First-principles data

With LAK on r2SCAN geometries, we obtain for Ga-doped 4H-SiC (P6₃mc, 1.0×10²¹ cm⁻³, 2.08% of C sites substituted) (neutral dopant in a periodic supercell, hexagonal site with 4 Si neighbors, undoped r2SCAN lattice parameters, 3m site symmetry, without SOC) (remark: not checked against measurements; another form is close in energy, and other methods may prefer it; the valence band edge is ill-defined) a calculated mean energy of the majority-spin Ga p level in the gap (above the valence band edge) of 0.71 eV, a calculated bottom of the majority-spin Ga p level in the gap (above the valence band edge) of 0.62 eV, a calculated top of the majority-spin Ga p level in the gap (above the valence band edge) of 0.81 eV, a filling of the majority-spin Ga p level in the gap of 100 % and a share on Ga of the majority-spin Ga p level in the gap of 30 %.